According to LC-ωPBE-D3(BJ)/SMD//B3LYP-D4 with no outer waters, the aqueous conversion of [Mo(C2H4NO2)(OH)3(H2O)] (distorted octahedral, triplet, ligand bound by 1 amine N and 1 carboxyl O) to [MoO(C2H4NO2)(OH)(H2O)2] (octahedral, singlet, ligand bound by 1 amine N and 1 carboxyl O) (balanced by liquid water; ligand, in any protonation state: glycinate) (remark: not checked against measurements) has a standard Gibbs energy change at 25 °C of 31.1 kJ/mol.
According to r2SCAN, the Ni-doped Σ27(115)[1$\bar{1}$0] STGB in fcc Cu (substituting for Cu 3.1 Å from the boundary plane, one solute atom per 1.00 nm²) (remark: this method missed its lab check) has a segregation energy from a substitutional site in bulk Cu (negative if bound) of 0.02 eV.
According to HSE06, a phosphorus atom occupying a zinc lattice site in magnesium zinc selenide MgZn$_7$Se$_8$ (space group F$\bar{4}$3m, no. 216) (an ordered alloy, on the 24g site with 4 Se neighbours at a mean 2.46 Å) has a distance from the P atom to its nearest neighbour, Se (charge 0) of 2.41 Å, a displacement of the P atom from the lattice site (charge 0) of 0.75 Å, a distance from the P atom to its nearest neighbour, Zn (charge -1) of 2.40 Å and a displacement of the P atom from the lattice site (charge -1) of 0.85 Å.
At the r²SCAN ΔSCF on r²SCAN+rVV10 geometries level, a surface N atom (bonded to 5 Ti, and to Si of the adsorbate; 0.1 Å above the adsorbate-free surface's top heavy atom) beside the adsorbed product of the step SiCl3* → SiCl2* + Cl* (earlier: Si2Cl6 dissociates at its bond to SiCl3; SiCl3 = trichlorosilyl) on bare TiN(100) (coverage 0.86 per nm²) (remark: its lab check passed, but had no case like this; the program warned about the relaxation's electronic state; the product may have lower forms) shows a core-level N 1s binding energy (from the Fermi level, calibrated to one measured line) of 397.31 eV, a core-level N 1s binding-energy shift (relative to the substrate's own line) of 0.09 eV, an initial-state part of the N 1s shift (relative to the substrate's own line) of -0.04 eV and a final-state (screening) part of the N 1s shift (relative to the substrate's own line) of 0.13 eV.
At the PBEsol ΔSCF on HSE06 geometries level, an O atom (bonded to 3 Al at 1.77 to 1.92 Å; 3.2 Å from the defect's centre; 3.2 Å into the amorphous Al2O3 from the interface) at an O vacancy with added H (charge +1; 0.9 Å into the amorphous Al2O3 from the interface) in a stack of amorphous Al$_2$O$_3$ film on a β-Ga$_2$O$_3$($\bar{2}$01) substrate (remark: atoms' shifts narrowly missed their lab check; one small model of the interface; the glass has partly ordered) shows a core-level O 1s binding-energy shift (relative to the same atom without the defect) of 0.59 eV, an initial-state part of the O 1s shift (relative to the same atom without the defect) of 0.62 eV and a final-state (screening) part of the O 1s shift (relative to the same atom without the defect) of -0.03 eV.
At the PBEsol level, Ru on Al sites at the coincidence-matched interface of N-terminated wurtzite AlN(000$\bar{1}$) with NiAl(110) (one solute atom per 0.93 nm², matched at 8:11 surface cells, rotated by 12.4°, AlN strained by 3.7% and -2.7%) (remark: not checked against measurements; an idealized interface, with no sites tried inside the AlN) shows a segregation energy from a substitutional site in bulk NiAl (negative if bound) (most stable site) of -0.68 eV.
At the r²SCAN with half a core hole level, an O atom (of a hydroxyl; neighbours Zn at 2.05 Å (which has 4 O), In at 2.21 Å (6 O), Zn at 2.30 Å (5 O); H at 0.996 Å; 1.0 Å from the defect) at interstitial H (charge +1; as a hydroxyl; nearest metals Zn at 2.4 Å, In at 2.7 Å, In at 2.7 Å, Zn at 2.8 Å and In at 2.9 Å) in amorphous indium zinc oxide with an atomic In:Zn ratio of 2:1 (1 eV broadening, energy scale calibrated to ZnO's measured peak) (remark: not checked against measurements; a learned potential made the glass; includes a lasting rearrangement of the glass) shows a peak cross-section of the O K-edge absorption (1st of 2 peaks) of 0.97 Mb and a peak cross-section of the O K-edge absorption (2nd of 2 peaks) of 1.46 Mb.
According to PBEsol on HSE06 geometries, a silicon atom occupying a gallium lattice site paired with a lithium atom occupying a gallium lattice site in wurtzite gallium nitride (charge 0, spin 1/2, about Cs symmetry, nucleus: Ga with 4 N at 1.95 Å, 4.37 Å from the atom with the most spin, mean of 2 alike) (remark: the isotropic part lacks core polarization) has an isotropic ⁶⁹Ga hyperfine coupling a of -8.94 MHz and an axial ⁶⁹Ga hyperfine coupling b (A∥ = a + 2b) of 0.99 MHz.
According to LDA on r²SCAN+rVV10 geometries, a short-circuited TiN(111)/Hf$_{0.5}$Zr$_{0.5}$O$_2$(001)/TiN(111) capacitor with a polar Pca2_1 film and Ti-terminated electrodes (8 cation planes thick, ordered alloy, rock-salt TiN strained to fit the film, single domain, polarization counted from cubic fluorite, with Ge in place of all the outermost cations at its top interface) (remark: not checked against measurements; an interface reacted) has a difference between the polarities in the two interfaces' mean electron barrier (polarized up minus down) of -0.05 eV and an energy difference between the polarities (polarized up minus down) of -0.76 J/m².
According to rev-vdW-DF2, the reaction Ni(Me-amd)* → Ni* + Me-amd* on Si-terminated NiSi2(111) precovered with 5.2 Cl per nm² (1.15 nm² cell, Me-amd: N,N'-dimethylacetamidinate) (remark: this method puts whole depositions too far uphill) has a reaction energy (each species adsorbed separately) of -0.09 eV.
At the binary-encounter-Bethe (BEB) theory on Hartree-Fock orbitals with an ωB97M-V threshold level, gaseous VCl3I (name: trichloroiodovanadium) (remark: not checked against measurements; its ionization threshold is unsure) shows an electron-impact ionization rate coefficient (Maxwellian electrons, kT = 2 eV) of 3.2e-16 m³/s and an electron-impact ionization rate coefficient (Maxwellian electrons, kT = 3 eV) of 3e-15 m³/s.
At the RPBE//rev-vdW-DF2 level, H abstraction from CH$_3$CH$_2$OH* forming CH$_3$CH$_2$O* and H* on Mo(110) functionalized with 2.3 acac per nm² (1.75 nm² cell, acac: acetylacetonate) (remark: the layer has a lower arrangement that the search missed; the barrier may be too high, as the path starts above the reactants' lowest state; any barrier to entering the layer is left out) shows an energy of the transition state relative to the gas-phase reactant of 0.94 eV.
According to r2SCAN, an O atom (bonded to 2 In and 1 Ga; 2.77 Å from the defect) at an O vacancy (charge 0; the missing O was bonded to 2 Ga; nearest metals Ga at 1.6 Å, Ga at 1.7 Å, Ga at 2.6 Å, In at 3.3 Å and In at 3.5 Å) in amorphous In-Ga oxide (In:Ga = 1:2) (remark: such values missed their lab check; a learned potential made the glass) has a quadrupole coupling C_Q of ¹⁷O of 5.14 MHz and a field-gradient asymmetry η of 0.47.
According to PW6B95-D3(BJ)//ωB97X-D3(BJ), an intermediate of the gas-phase ligand exchange Ir(hfac)(CO)2 + BH3 → IrH(CO)2 + BH2OC(CF3)(CHC(CF3)(O)) (singlet, with both the old and the new bonds; hfac: hexafluoroacetylacetonate) (remark: not checked against measurements) has an enthalpy at 298 K relative to the separated reactants of -59.1 kJ/mol.
According to HSE06//r²SCAN+rVV10, the removal of one surface atom as NH3(g) on rearranged bare (0001)-oriented beta-Si$_3$N$_4$ surface after adsorbing 5.3 × 10¹⁴ H atoms/cm² (1.50 nm² cell) (remark: not checked against measurements; a rebuilt layer, which a real surface needn't reach; an upper bound) has a removal energy (at the easiest site found, with any ligands taken from the surface) of 4.40 eV.
At the r2SCAN level, a nitrogen atom occupying an oxygen lattice site paired with an aluminum atom occupying a zirconium lattice site in HfZrO$_4$ (HZO) (space group Pc, no. 7) (polar orthorhombic phase, Hf and Zr in alternate (001) planes, charge +3, at a 3-fold site of O, C1 symmetry) shows a mean distance from N to 2 O neighbours (for the defect's N) of 1.350 Å, a mean distance from Al to 3 O neighbours (for the defect's Al) of 1.825 Å and a net spin moment of 1 μB.
According to DD-PBE0 on HSE06 geometries, a tin atom occupying a hafnium lattice site paired with a nitrogen atom occupying an oxygen lattice site in monoclinic hafnia (space group P2$_1$/c, no. 14) (charge +2, spin 1/2, on the O site with 3 Hf at a mean 2.08 Å, about C1 symmetry, nucleus: Hf with 7 O at 2.05 to 2.26 Å, 3.06 Å from the atom with the most spin) has a net spin on the atom (in its Voronoi cell) of 0.005 electrons.
According to RPBE, intermetallic Ni$_3$Sn$_4$ (space group C2/m, no. 12) (Ni3Sn4-type structure, axes b < c < a, β = 105°, in shear on (100) along [010], other stresses relaxed) has a true shear stress (at 1.4% shear strain) of 0.62 GPa, a true shear stress (at 3.5% shear strain) of 1.56 GPa, a true shear stress (at 7% shear strain) of 3.04 GPa, a true shear stress (at 10.5% shear strain) of 4.37 GPa, a true shear stress (at 14% shear strain) of 5.52 GPa and a true shear stress (at 17.5% shear strain) of 6.44 GPa.
According to r²SCAN+rVV10, antipolar orthorhombic Pbca Hf$_{0.5}$Zr$_{0.5}$O$_2$ with a strontium cation fraction of 3.12% and a compensating oxygen-vacancy concentration of 1.56% of O sites (clamped to the polar phase's (111) plane at 0% biaxial strain, in its own lowest orientation, one quasi-random Zr16Hf15SrO63 cell) (remark: not checked against measurements) has an energy relative to the polar Pca21 film of -15.3 meV per formula unit.
According to ωB97M-V//r²SCAN+rVV10, the etch reaction 1/2 Ga2O3(s) + 3 CH3SH(g) → Ga(SCH3)3(g) + 1.5 H2O(g) of Ga$_2$O$_3$ in its bulk form (space group C2/m) (remark: only r2SCAN+rVV10 has a lab check's verdict) has an overall reaction energy per atom removed of 0.80 eV.
According to HISS, H interstitial near the SiO$_2$–Ge(001) interface (1.0 Å into the amorphous SiO2 from interface 2, bonded to 1 O at charge +1, bonded to 1 O at charge -1, Fermi level at the VBM of Ge, against H2 molecules) (remark: one site in one model; includes a wider rearrangement of the stack; the H stays a proton, with its electrons on the stack's own atoms; not checked against measurements) has a formation energy (charge -1) of 1.47 eV.
At the r2SCAN level, an In atom (bonded to 5 O; to 6 O without the defect; 2.81 Å from the defect) at an O vacancy holding one H (charge -1; as H on metal; the missing O was bonded to 1 In, 2 Ga and 1 Zn; nearest metals Ga at 1.6 Å, Ga at 1.8 Å, Zn at 2.5 Å, In at 2.8 Å and Ga at 3.3 Å) in In-Ga-Zn oxide (amorphous, 2:3:1 metal atomic ratio) (remark: not checked against measurements; a learned potential made the glass; metals trap two of the electrons, and in HSE06 such forms are almost never as stable as charge +1; without the cell's charged background, about 0.2 eV higher per unit of positive charge; with the core hole its sign may differ) shows an initial-state In 1s binding-energy shift (relative to its element's mean in the defect-free film) of -0.31 eV and an initial-state In 1s binding-energy shift (relative to the same atom without the defect) of -0.23 eV.
According to r²SCAN + T-matrix and Boltzmann transport, a substitutional cobalt impurity in diamond-cubic germanium (neutral, 1 unpaired electron) (remark: this method missed its lab check; leaves out scattering by the defect's spin or reorientation) has a lattice thermal conductivity at 300 K (1e17 defects/cm³) of 60.3 W/(m K), a lattice thermal conductivity at 300 K (1e18 defects/cm³) of 59.3 W/(m K), a lattice thermal conductivity at 300 K (1e19 defects/cm³) of 53.1 W/(m K), a lattice thermal conductivity at 300 K (1e20 defects/cm³) of 33.9 W/(m K) and a lattice thermal conductivity at 300 K (1e21 defects/cm³) of 13.5 W/(m K).
According to CCSD(T)//ωB97X-D3(BJ), the gas-phase dissociative electron attachment e⁻ + InBr3(SMe2) → InBr2(SMe2) + Br⁻ (remark: not checked against measurements) has a thermochemical threshold energy at 0 K of 0.17 eV.